BiAsO4 (space group I41/a); DFT-HSE06; calculated band gap: 4.4 eV
Ti4MoN4 (space group I4/m, #87), (001) surface; DFT-r2SCAN; work function: 3.0 eV
Ti3Pd2 (space group I4/mmm); DFT-r2SCAN; volume: 16 Å³/atom
SrAu2GeSe4 (space group I222), (001) surface; r2SCAN+rVV10; ionization energy: 5.8 eV
stannite-type Ag2ZnGeS4; r2SCAN+rVV10; density: 4.74 g/cm³; energy above competing phases: 30 meV/atom; cohesive energy: 3.49 eV/atom; vs measured: Ag2ZnGeS4 (tetragonal): density 4.6799 g/cm³ (calculated from X-ray cell)
CaGa2Te4 (space group Cccm, #66); DFT-r2SCAN; density: 5.13 g/cm³; energy above competing phases: 28 meV/atom; cohesive energy: 3.22 eV/atom
Y3BiO7 (space group Cmcm); DFT-HSE06; calculated band gap: 2.9 eV
Rb2Sb4S7 (space group P2_1/c, #14); r2SCAN+rVV10; formation energy: -0.7 eV/atom